Simulation summary

Calculations on the reaction [C4H9O3P]H* + RuO4 → [C4H9O3P]ORuO2(OH)* at a full inhibitor layer of butylphosphonic acid (bound by BuPO3H2 + OH* → PC4H10O3* + H2O; 0.7 per nm²) on SiOCH, modeled as methylated amorphous SiO2 with 2.8 Si-CH3 and 1.4 OH per nm² (1.45 nm² cell) with optB88-vdW//r²SCAN+rVV10 (remark: not checked against measurements; one patch of a glass that a learned potential made; the slab may have a lower form) yield an ETS relative to the separated reactants of 0.57 eV, a transition-state energy relative to the adsorbed state of 1.06 eV and an adsorbed-product state energy with respect to the isolated reactants of -1.30 eV.